First-principles data

Within r²SCAN+rVV10, BaSb₂S₄ (Cmcm) is found to have a conduction-band effective mass of 0.31 m_e.

Within r2SCAN meta-GGA, AgWAsO₆ (P-31c) is found to have a conduction-band effective mass of 0.67 m_e.

Tl₃Ni₂CoF₉ (P-3m1) was studied in r²SCAN+U, where its conduction-band effective mass equals 1.30 m_e.

LiSrSeCl (R-3m) was studied in r²SCAN+rVV10, where its conduction-band effective mass equals 0.58 m_e.